With CCSD(T)//ωB97X-D3(BJ), we obtain for the reaction MoF2Cl(g) + e⁻ → MoFCl⁺(g) + F(g) + 2e⁻ (remark: not checked against measurements) a thermochemical threshold at 0 K of 14.03 eV.
With harmonic transition-state theory on RPBE//rev-vdW-DF2, we obtain for SiHI* → SiI* + H* on the Si-terminated NiSi2(111) surface a log₁₀ of the forward rate constant k_f (s⁻¹) at 200 °C of 11.2, a log₁₀ of the forward rate constant k_f (s⁻¹) at 300 °C of 11.5, a log₁₀ of the forward rate constant k_f (s⁻¹) at 400 °C of 11.7 and a log10 of the reverse rate coefficient in s⁻¹ per surface site at 300 °C, for unit coverages of the reacting species of 9.7.
Calculations on the band of the torsion of OH bonded to Ga (mixed with the bend of OH bonded to two Zn; 2 modes per cell) on amorphous InGaZnO4 with 6.9 OH per nm² (1.2 nm² cell) with DFT-PBEsol (remark: not checked against measurements; one small patch, and a learned potential made the glass; rough, from few k-points) yield a per-cell infrared absorption intensity summed over x and y in the surface plane of 160 km/mol.
Calculations on the gas-phase dissociative electron attachment e⁻ + AlCl2(OtBu) → AlCl(OtBu)⁻ + Cl with ωB97M-V//ωB97X-D3(BJ) (remark: not checked against measurements) yield a thermochemical threshold at 0 K of 3.08 eV.
Calculations on a Si dangling bond (backed by three Si, a centre of the Pb family) (charge 0; spin moment 1 μB; 1.0 Å into the Si from the interface; nearest its centre are Si at 0.0 Å, Si at 2.3 Å and Si at 2.4 Å) in a stack of nitrided SiO2 layer on (001)-oriented Si with PBEsol on HSE06 geometries (remark: atoms' shifts narrowly missed their lab check; one small model of the interface) yield an initial-state N 1s XPS shift produced by the defect at a single atomic site 3.9 Å from its center of 0.06 eV.
Calculations on Al impurity at the bcc Mo Σ5 (310)[001] symmetric tilt GB (Mo-site substitution, solute areal density 1.27 nm⁻²) with PBEsol + Landauer transport (remark: the same calculation in r2SCAN missed its lab check on pure metals' clean boundaries; may not be converged) yield an excess specific resistance relative to the clean boundary of 0.141 fΩ m², a specific resistance (resistance × area) of 0.778 fΩ m², an average probability of electron reflection of 49.6 % and a Landauer conductance per unit area of 0.6376 ×10¹⁵ S/m².
With a mean-field microkinetic model on optB88-vdW//rev-vdW-DF2 (worse than guessing on published processes), we obtain for thermal ALD of Rh on Rh(111) from Rh(C2H4)2(acac), then chd (doses: 10 Pa for 2 s then 100 Pa for 10 s, with 5 s purges, acac: acetylacetonate, chd: 1,3-cyclohexadiene) (remark: this model missed its lab check; the model has no sink for the precursor's carbon, so any that stays limits growth; no growth of Rh, with solid C favoured; that may be false, as this functional puts deposition too far uphill) a net Rh GPC at 300 °C of 0.00 atoms/nm² and a net Rh GPC at 400 °C of 0.00 atoms/nm².
Calculations on an F atom (bonded to Si of the surface; one of 2 alike) of reacted MoF6 (split into F4Mo (on Co and Si) and 2 × F (on Si)) on bare CoSi2(111) slab whose topmost trilayer is Si–Co–Si (θ = 0.91 nm⁻²) with r²SCAN ΔSCF on r²SCAN+rVV10 geometries (remark: its lab check passed, but had no case like this; other products may be lower) yield a F 1s core-electron binding energy (CEBE) from E_F on a scale anchored to one measured line of 684.68 eV.
With PBE0-D3(BJ)//ωB97X-D3(BJ), we obtain for gaseous NbBr3 (name: niobium tribromide) (remark: not checked against measurements) a vertical IE of 7.94 eV, an adiabatic IP of 7.75 eV, a vertical electron affinity (VEA) of 2.04 eV, an adiabatic electron affinity EA_ad of 2.29 eV and a VDE (anion) of 2.54 eV.
With rev-vdW-DF2, we obtain for the reaction Ti(CH3)Cp2* → Ti(CH3)(Cp)* + (Cp)* on Al-terminated Al3Ti(110) (remark: this method puts whole depositions too far uphill) a reaction energy with each species adsorbed separately of -0.10 eV.
Calculations on the reaction HfCl4 → HfCl3* + Cl* on bare amorphous HfO2 (1.19 nm² cell) with r²SCAN+rVV10 (remark: this method missed its lab check on barriers; an unconfirmed saddle; one patch of a glass that a learned potential made; other bonds change too; the adsorbed molecule has a nearly broken bond) yield an activation barrier from the adsorbed state of 0.03 eV.
With LAK on r²SCAN geometries, we obtain for an O atom (neighbours Ga at 1.87 Å (which has 3 O), Zn at 2.07 Å (5 O), In at 2.12 Å (6 O), In at 2.31 Å (6 O); 3.12 Å from the defect) at an O vacancy (charge +1; the missing O was bonded to 1 In, 1 Ga and 1 Zn; nearest metals Ga at 1.9 Å, Zn at 2.3 Å, In at 2.6 Å, Zn at 3.0 Å and In at 3.5 Å) in amorphous indium gallium zinc oxide with an atomic ratio of In:Ga:Zn = 4:2:3 (remark: a learned potential made the glass; it may ionize in a larger cell; this form is never the stable one in HSE06) a l = 0 component of the spin population in the atom's PAW augmentation sphere of 0.005 electrons and a p component of the local spin magnetization in the PAW sphere of 0.051 electrons.
With ωB97M-V//ωB97X-D3(BJ), we obtain for the gas-phase dissociative ionization e⁻ + GaMe(AsH3) → Ga(AsH3) + CH3⁺ + 2 e⁻ (remark: not checked against measurements) a thermochemical threshold at 0 K of 12.40 eV.
Calculations on gaseous MoCpF⁺ (quartet, cation of: (cyclopentadienyl)fluoromolybdenum) with PBE0-D3(BJ)//ωB97X-D3(BJ) (remark: the doublet is spin-contaminated, so the true gap may differ much) yield an electronic spin-state splitting E_doublet − E_quartet of 0.35 eV.
With ωB97M-V//r²SCAN+rVV10, we obtain for AlMe2Cl adsorbed on bare Si(100), with buckled dimers (p(2×2)) (undissociated, 0.85 molecules/nm²) (remark: the same calculation in r2SCAN+rVV10 missed its lab check; partly dissociated, with a bond stretched by over 18%; counts from the monomer, though the vapour can be largely dimers; at best metastable, as a reacted form is lower in r2SCAN+rVV10) an E_slab+ads − E_slab − E_ads,free of -2.07 eV.
With ωB97M-V//ωB97X-D3(BJ), we obtain for gaseous BCl3(py) (name: trichloro(pyridine)boron) (remark: not checked against measurements) a vertical IE of 10.00 eV, an adiabatic IP of 9.43 eV, a vertical electron affinity (VEA) of 0.91 eV, an adiabatic electron affinity EA_ad of 1.37 eV and a VDE (anion) of 1.61 eV.
With r²SCAN+rVV10//rev-vdW-DF2, we obtain for Al(C2H5)(acac)* decomposition to Al(C2H5)* and acac* over Al/Sc-terminated Al3Sc(111) (acac: acetylacetonate) (remark: the same calculation in rev-vdW-DF2 missed its lab check; the saddle has no imaginary mode on a rigid slab) an activation energy from the adsorbed reactant of 0.56 eV.
Calculations on the point defect Al(Ba) in rhombohedral barium titanium oxide with r²SCAN with HSE06 band edges (remark: a further charge may be stable; this method missed its lab check) yield an only stable charge state of 1 e.
Calculations on the reaction MoOCl4 → MoOCl2* + Cl* + Cl* (in which further bonds part too) on bare C54-phase TiSi2(001) (at a gas pressure of 10 Pa, in a 1.57 nm² simulation cell) with transition-state theory on optB88-vdW//r²SCAN+rVV10 (remark: r2SCAN+rVV10 missed its lab check on sticking probabilities; a lower, reacted state exists; an upper limit; no saddle was found; other bonds change too; the slab has a lower form) yield a log₁₀ of the net reaction rate per surface site (s⁻¹) at 150 °C, side reactions ignored of 4.2, a log₁₀ of the net reaction rate per surface site (s⁻¹) at 250 °C, side reactions ignored of 4.2, a log₁₀ of the net reaction rate per surface site (s⁻¹) at 350 °C, side reactions ignored of 4.1 and a log₁₀ of the net reaction rate per surface site (s⁻¹) at 450 °C, side reactions ignored of 4.1.
With DFT-r2SCAN, we obtain for Al at the Ru(0001)/Ta-terminated WC-type TaN(0001) coincidence interface (substituting on the most open Ru site, one solute atom per 1.01 nm², matched at 16:13 surface cells, rotated by 13.9°, TaN strained by 2.2% and 2.2%) (remark: not checked against measurements; an idealized interface, with no sites tried inside the TaN) an E_seg relative to a substitutional site in bulk Ru (negative if bound) of -0.25 eV.
Calculations on a gas-phase ligand-exchange intermediate (reactants TiCl4 + AlI3, products TiCl3I + AlClI2) (total spin 0, having both the existing and the new bonds) with PBE0-D3(BJ)//ωB97X-D3(BJ) (remark: not checked against measurements) yield a 298 K enthalpy referenced to the isolated reactants of -48.9 kJ mol⁻¹.
Calculations on the reaction of adsorbed TiBr2 with adsorbed H to form adsorbed TiBr and HBr on the Si-terminated (210) surface of TiSi (lattice constants b < c < a) with RPBE//rev-vdW-DF2 (remark: this method puts whole depositions too far uphill) yield a reaction energy with each species adsorbed separately of 2.12 eV.
With ωB97M-V without VV10//ωB97X-D3(BJ), we obtain for gaseous Me2SO2 (name: dimethyl sulfone) a total dipole moment of 4.59 D.
Calculations on a free pair of neutral titanium and tungsten atoms (lowest state found, E(AB) − E(A) − E(B)) with scalar-relativistic MP2 (remark: not checked against measurements; lacks spin-orbit coupling, which matters here) yield an interatomic potential at 1 Å of 120.4 eV and an interatomic potential at 1.1 Å of 69.64 eV.
With r²SCAN+rVV10//rev-vdW-DF2, we obtain for the reaction Rh(acac)* + H* → Rh* + Hacac* on Al/Rh-terminated RhAl(110) (Hacac: acetylacetone (enol), acac: acetylacetonate) (remark: this method puts whole depositions too far uphill) a reaction energy with each species adsorbed separately of 1.00 eV.
With PBE0-D3(BJ), we obtain for the gas-phase reaction Ir(EtCp)(CO)2 + NH3 → Ir(NH2)(CO)2 + EtCpH (remark: not checked against measurements; the saddle lies below the separated products; the barrier from the reactants' complex may be much higher) an enthalpy of activation, ΔH‡, at T = 298 K for a single step, with separated reactants as the zero of enthalpy of 106.4 kJ mol⁻¹ and a S(TS) − ΣS(separated reactants) at 298 K and 1 bar, one step of -157 J/(mol K).
With DFT-r2SCAN, we obtain for an O atom (bonded to 2 In and 2 Zn; 3.85 Å from the defect) at an O vacancy (charge +2; the missing O was bonded to 3 In and 2 Zn; nearest metals In at 2.0 Å, In at 2.4 Å, Zn at 2.5 Å, Zn at 2.7 Å and In at 2.7 Å) in amorphous In-Zn oxide (In:Zn = 1:1) (remark: not checked against measurements; a learned potential made the glass; without the cell's charged background, about 0.2 eV higher per unit of positive charge; with the core hole its sign may differ) an O 1s BE shift (initial state only) vs. mean O BE of the defect-free film of 0.10 eV and a change in the atom's initial-state O 1s binding energy on introducing the defect of 0.01 eV.
With rev-vdW-DF2, we obtain for the reaction CH3CH2O* → CH3CHO* + H* on Ru(0001) a C-H bond length in the transition state (breaking bond) of 1.56 Å, a TS imaginary mode frequency with a frozen slab (absolute value) of 796 cm⁻¹, a net charge on the adsorbate at the saddle point (Bader partitioning) of -0.49 e and a ΔE_ZPE‡ for the forward reaction of -0.18 eV.
Calculations on an isolated pair of neutral N atoms (lowest electronic state found, relative to the separate atoms) with scalar-relativistic Hartree-Fock (remark: not checked against measurements) yield an interatomic potential at 0.25 Å of 763.6 eV, an interatomic potential at 0.3 Å of 521.7 eV, an interatomic potential at 0.35 Å of 377.1 eV, an interatomic potential at 0.4 Å of 278.2 eV, an interatomic potential at 0.45 Å of 201.5 eV and an interatomic potential at 0.5 Å of 142.5 eV.
Calculations on the reaction O-H* + SiHCl3 → O-SiCl3* + H2 on methylated amorphous SiO2 with 2.8 × 10¹⁴ Si-CH3/cm² and 1.4 × 10¹⁴ OH/cm² (SiOCH model) (slab cell with a surface area of 1.45 nm²) with HSE06-D3(BJ)//r²SCAN+rVV10 (remark: r2SCAN+rVV10 missed its lab check on barriers; one patch of a glass that a learned potential made; the slab may have a lower form) yield an activation barrier from the adsorbed state of 1.69 eV and a TS energy relative to separated reactants of 1.06 eV.
With r²SCAN+rVV10, we obtain for an isolated slab with 4 metal-atom layers built from bulk non-polar Pbcn ZrO2 in the (110) orientation (clean slab, indexed to a 5.0 × 5.6 × 5.2 Å bulk cell) (remark: not checked against measurements; the Pbcn crystal isn't quite a minimum; it may have no barrier to the lower form; only metastable) an average nearest-neighbour bond length in cation plane 1 counted inwards from the surface (mean of upper and lower faces) of 2.094 Å and an average nearest-neighbour bond length in cation plane 2 counted inwards from the surface (mean of upper and lower faces) of 2.126 Å.
Calculations on CH3CH(ads) on Si-terminated MoSi2(112), tetragonal phase with rev-vdW-DF2 yield a net charge of the adsorbed species by Bader analysis of -1.16 e, an adsorption-induced work function shift Δφ for a surface area of 1.24 nm² per adsorbate of -0.25 eV and a largest harmonic frequency of the adsorbed species of 2988 cm⁻¹.